Calculated properties

compound; symmetry; functional; V/N [A^3/atom]
GaAlLa2O6; R-3, rhombohedral; DFT (PBE); 11.7